{"formula": "alpha-aluminum oxide", "case": "complex formed by Zn substituting for Al and Cl substituting for O", "xc": "HSE06 hybrid DFT", "transition level above valence band (+2/+1) [eV]": 0.53, "transition level below conduction band (+2/+1) [eV]": 7.58, "transition level above valence band (+1/0) [eV]": 0.79, "transition level below conduction band (+1/0) [eV]": 7.32}
{"formula": "magnesium orthosilicate (Mg2SiO4)", "sg": "P-3m1", "case": "Al substituting for Si", "xc": "r²SCAN with HSE06 band edges", "remark": "further charges may be stable", "transition level above valence band (0/-1) [eV]": 2.08, "transition level below conduction band (0/-1) [eV]": 4.59}
{"formula": "ceria (cerium dioxide)", "sg": "Fm-3m", "case": "Sc substituting for Ce", "xc": "r2SCAN meta-GGA", "remark": "the host may rearrange around Sc_Ce(+1)", "transition level above valence band (+1/-1) [eV]": 0.18}
{"formula": "diamond (carbon)", "case": "complex formed by O on a lattice site and Al on a lattice site", "xc": "r2SCAN meta-GGA", "remark": "Al_C–O_C(-3) may not be converged; at or just beyond a band edge in HSE06", "transition level above valence band (-2/-3) [eV]": 4.82}
{"formula": "CsTmZnTe3", "sg": "Cmcm", "case": "Cs-on-Tm antisite defect", "xc": "r²SCAN+rVV10 with HSE06 band edges", "remark": "further charges may be stable; 4f levels left out", "transition level above valence band (-1/-2) [eV]": 0.77, "transition level below conduction band (-1/-2) [eV]": 1.31}
{"formula": "calcium selenogallate (CaGa2Se4)", "sg": "Fddd", "case": "Ca-site vacancy, 8b (0.12, 0.12, 0.62)", "xc": "HSE06 hybrid DFT", "transition level above valence band (+2/0) [eV]": 0.65, "transition level below conduction band (+2/0) [eV]": 2.38, "transition level above valence band (0/-2) [eV]": 0.82, "transition level below conduction band (0/-2) [eV]": 2.22}
{"formula": "pyrite-type platinum diphosphide", "case": "Ge substituting for P", "xc": "r²SCAN with HSE06 band edges", "transition level above valence band (0/-1) [eV]": 0.01, "transition level below conduction band (0/-1) [eV]": 1.67}
{"formula": "Cd4OS3", "sg": "Pmn21", "case": "In substituting for Cd, on the 2a site, fractional coordinates 0, 0.82, 0.45", "xc": "HSE06 hybrid DFT", "transition level above valence band (+1/0) [eV]": 1.75, "transition level below conduction band (+1/0) [eV]": 0.02}
{"formula": "2H-aluminum nitride", "case": "complex formed by Mg substituting for Al and Ga substituting for Al", "xc": "r2SCAN meta-GGA", "transition level above valence band (0/-1) [eV]": 0.34}
{"formula": "wurtzite beryllia", "case": "complex formed by F substituting for O and B substituting for Be", "xc": "HSE06 hybrid DFT", "remark": "B_Be–F_O(-3) can rearrange into a lower defect; B_Be–F_O can rearrange into a lower defect", "transition level above valence band (-2/-3) [eV]": 8.07, "transition level below conduction band (-2/-3) [eV]": 1.50}
{"formula": "c-indium(III) oxide", "case": "complex formed by Ga substituting for In and C substituting for O", "xc": "PBE0", "remark": "C_O–Ga_In(+6) may not be converged", "transition level above valence band (+6/+4) [eV]": 1.95}
{"formula": "K2MgH4", "sg": "I4/mmm", "case": "Mg-site vacancy", "xc": "HSE06 hybrid DFT", "transition level above valence band (+2/0) [eV]": 1.88, "transition level below conduction band (+2/0) [eV]": 2.64, "transition level above valence band (0/-2) [eV]": 3.04, "transition level below conduction band (0/-2) [eV]": 1.47}
{"formula": "h-boron nitride", "case": "N-site vacancy", "xc": "HSE06 hybrid DFT", "remark": "The perfect crystal gains by a distortion that a defect or a carrier set off in another calculation, so it is probably unstable at 0 K, and these numbers are for the undistorted form", "transition level above valence band (+1/0) [eV]": 3.25, "transition level below conduction band (+1/0) [eV]": 1.62, "transition level above valence band (0/-1) [eV]": 4.27, "transition level below conduction band (0/-1) [eV]": 0.60}
{"formula": "BaCa2Si3O9", "sg": "P-1", "case": "N on O's site, site 2i at 0.14 0.86 0.35", "xc": "HSE06 hybrid DFT", "transition level above valence band (0/-1) [eV]": 2.04, "transition level below conduction band (0/-1) [eV]": 4.47}
{"formula": "Y3Au3Bi4", "sg": "I-43d", "case": "Au-on-Y antisite defect", "xc": "HSE06 hybrid DFT", "remark": "further charges may be stable", "transition level above valence band (0/-1) [eV]": 0.00, "transition level below conduction band (0/-1) [eV]": 0.74, "transition level above valence band (-1/-2) [eV]": 0.03, "transition level below conduction band (-1/-2) [eV]": 0.72}
{"formula": "tetragonal BTO", "case": "Ni substituting for Ba", "xc": "HSE06 hybrid DFT", "remark": "By its imaginary polar vibration the perfect crystal would distort at 0 K, and these numbers are for the undistorted form", "transition level above valence band (+1/0) [eV]": 1.30, "transition level below conduction band (+1/0) [eV]": 2.06, "transition level above valence band (0/-1) [eV]": 2.95, "transition level below conduction band (0/-1) [eV]": 0.40, "transition level above valence band (-1/-2) [eV]": 3.35, "transition level below conduction band (-1/-2) [eV]": 0.00}
{"formula": "Li4InAsO6", "sg": "C2", "case": "O-site vacancy, 4c site (0.22, 0.15, 0.28)", "xc": "DD-RSH-CAM", "remark": "further charges may be stable", "transition level above valence band (+2/0) [eV]": 4.18, "transition level below conduction band (+2/0) [eV]": 2.55, "transition level above valence band (0/-2) [eV]": 5.69, "transition level below conduction band (0/-2) [eV]": 1.04}
{"formula": "Y4N2S3", "sg": "Pnnm", "case": "S-site vacancy, 4g (0.3, 0.8, 0)", "xc": "r²SCAN with HSE06 band edges", "remark": "further charges may be stable", "transition level above valence band (+2/+1) [eV]": 1.93, "transition level below conduction band (+2/+1) [eV]": 0.20, "transition level below conduction band (+1/0) [eV]": 0.05}
{"formula": "SrSb2F12", "sg": "P-1", "case": "F-site vacancy, 2i site at (0.44, 0.79, 0.09)", "xc": "r²SCAN+rVV10 with HSE06 band edges", "remark": "further charges may be stable", "transition level above valence band (+1/0) [eV]": 5.12, "transition level below conduction band (+1/0) [eV]": 2.12, "transition level above valence band (0/-1) [eV]": 5.16, "transition level below conduction band (0/-1) [eV]": 2.08}
{"formula": "SrCuSb", "sg": "P63/mmc", "case": "C substituting for Sb", "xc": "HSE06 hybrid DFT", "transition level above valence band (0/-1) [eV]": 0.00, "transition level below conduction band (0/-1) [eV]": 0.40}
{"formula": "zinc-blende GaAs", "sg": "F-43m", "case": "Mg on Ga's site next to Zn on Ga's site", "xc": "HSE06 hybrid DFT", "remark": "Mg_Ga–Zn_Ga(-1) may not be converged", "transition level above valence band (-1/-2) [eV]": 0.28, "transition level below conduction band (-1/-2) [eV]": 1.07}
{"formula": "hexagonal Y(OH)3", "sg": "P63/m", "case": "O vacancy", "xc": "HSE06 hybrid DFT", "remark": "further charges may be stable", "transition level above valence band (+2/0) [eV]": 3.02, "transition level below conduction band (+2/0) [eV]": 2.53}
{"formula": "alpha-quartz silicon dioxide", "case": "complex formed by a Si-site vacancy and Zr substituting for Si", "xc": "HSE06 hybrid DFT", "remark": "Zr_Si–v_Si(-2) can rearrange into a lower defect; Zr_Si–v_Si(-2) may not be converged; Zr_Si–v_Si(-4) can rearrange into a lower defect; Zr_Si–v_Si(-4) has rearranged away from the named sites; Zr_Si–v_Si(-4) may not be converged; Zr_Si–v_Si can rearrange into a lower defect", "transition level above valence band (-2/-4) [eV]": 5.95, "transition level below conduction band (-2/-4) [eV]": 1.83}
{"formula": "SnTe3O8", "sg": "Ia-3", "case": "Sb substituting for Sn", "xc": "r²SCAN with HSE06 band edges", "transition level above valence band (+1/-1) [eV]": 3.39, "transition level below conduction band (+1/-1) [eV]": 1.27}
{"formula": "Bi2TeO6", "sg": "P21/c", "case": "Sb substituting for Te", "xc": "HSE06 hybrid DFT", "transition level above valence band (+1/-1) [eV]": 0.94, "transition level below conduction band (+1/-1) [eV]": 3.98}
{"formula": "anatase titania", "sg": "I41/amd", "case": "O-site vacancy", "xc": "DD-RSH-CAM", "remark": "further charges may be stable", "transition level above valence band (+2/0) [eV]": 4.47, "transition level below conduction band (+2/0) [eV]": 0.17}
{"formula": "AgCuAl2Se4", "sg": "I-42m", "case": "Si substituting for Al", "xc": "HSE06 hybrid DFT", "remark": "further charges may be stable", "transition level above valence band (+1/-1) [eV]": 1.54, "transition level below conduction band (+1/-1) [eV]": 0.21}
{"formula": "GeAsSe", "sg": "Pnna", "case": "As-site vacancy", "xc": "DD-RSH-CAM", "transition level above valence band (+3/+2) [eV]": 0.06, "transition level below conduction band (+3/+2) [eV]": 2.50, "transition level above valence band (+2/+1) [eV]": 0.33, "transition level below conduction band (+2/+1) [eV]": 2.23, "transition level above valence band (+1/0) [eV]": 1.04, "transition level below conduction band (+1/0) [eV]": 1.52}
{"formula": "Na2HfSi2O7", "sg": "P-1", "case": "Nb substituting for Hf", "xc": "DD-RSH-CAM", "transition level above valence band (+1/0) [eV]": 5.01, "transition level below conduction band (+1/0) [eV]": 3.79, "transition level above valence band (0/-1) [eV]": 6.64, "transition level below conduction band (0/-1) [eV]": 2.15}
{"formula": "zinc(II) oxide (ZnO)", "sg": "P63mc", "case": "In substituting for Zn, 2b position, fractional coordinates 1/3, 2/3, 0.17", "xc": "HSE06 hybrid DFT", "transition level above valence band (+1/0) [eV]": 2.41, "transition level below conduction band (+1/0) [eV]": 0.03, "observed": "ZnO (wurtzite, P63mc): defect level below the conduction band 63.2 meV (for In, donor, Zn site, liquid-helium temperature)"}
{"formula": "2H-MoSeS", "sg": "P63mc", "case": "Mo vacancy", "xc": "r²SCAN+rVV10 with HSE06 band edges", "transition level above valence band (0/-1) [eV]": 0.42, "transition level below conduction band (0/-1) [eV]": 0.94, "transition level above valence band (-1/-2) [eV]": 0.93, "transition level below conduction band (-1/-2) [eV]": 0.43, "transition level above valence band (-2/-3) [eV]": 1.26, "transition level below conduction band (-2/-3) [eV]": 0.10}
{"formula": "wurtzite-derived Mg2SbN3", "sg": "Cmc21", "case": "Si on Sb's site", "xc": "HSE06 hybrid DFT", "transition level above valence band (0/-1) [eV]": 1.03, "transition level below conduction band (0/-1) [eV]": 1.67}